We ran r2SCAN on tetragonal Au7V (I4/mmm, tetragonal) (lattice parameters set to VPd7 values) and found that its density of states within about 0.2 eV of the Fermi energy is 0.390 states/eV per atom, its spin polarisation near the Fermi level is 33.90 % and its largest on-site spin moment is 2.197 Bohr magnetons.
When NdOI (P4/nmm) (on the lattice of NdOAt) is calculated with LDA+U, the magnetization M is 1.00 Bohr magnetons per atom.
When tetragonal AuLa2LiO2Se2 (P-4m2, tetragonal) is calculated with PBEsol, the min. optical phonon freq. at Γ (imag. as negative) is 35.35 1/cm.
We ran rSCAN on CaF2-type nickel disilicide and found that its density of states within about 0.2 eV of the Fermi energy is 0.271 states/eV per atom and its average electron speed at the Fermi level is 7.202 10⁵ m/s.
When tetragonal SnGaPt4Y4 (P4/mbm, tetragonal) is calculated with PBEsol, the calculated band gap is 0.00 eV.
When trigonal Sn7Ge7Si2 (P3m1, trigonal) ((10-10)-plane biaxial strain: -3%) is calculated with PBEsol, the calculated band gap is 0.00 eV.
When monoclinic strontium scandate (SrSc2O4) (C2/m, monoclinic) is calculated with r2SCAN0, the calculated band gap is 5.76 eV.
When LiAgB2S4 (I-4) (+1.12% shear strain between [110] and [001]) is calculated with GLLB-SC (remark: doubtful), the harmonic mean of the directional hole effective masses is 1.161 m_e.
When tetragonal TiHg2Ag2S4 (I-42m, tetragonal) is calculated with PET-OMat-S (machine-learned potential), the ΔHf is -0.25 eV atom⁻¹.
When CaCuTiH6 (F-43m) is calculated with PET-OMat-S (machine-learned potential), the compression modulus is 59 GPa.
We ran PBEsol on monoclinic Ge3SiC (Cm, monoclinic) and found that its calculated band gap is 0.00 eV.
When monoclinic NiCr3Na4O8 (P2/m, monoclinic) is calculated with r2SCAN, the largest on-site spin moment is 2.850 Bohr magnetons.